At the HSE06 level, Nb on Ga's site in zinc-blende GaP [F-43m] (charge +1, spin 1/2, about D2d symmetry, nucleus: P with 4 Ga at 2.35 to 2.36 Å, 4.55 Å from the atom with the most spin, mean of 4 alike) (remark: the isotropic part lacks core polarization) shows a ³¹P Fermi contact hyperfine constant of -1.29 MHz and a ³¹P anisotropic hyperfine coupling constant b (A∥ = a + 2b) of 0.95 MHz.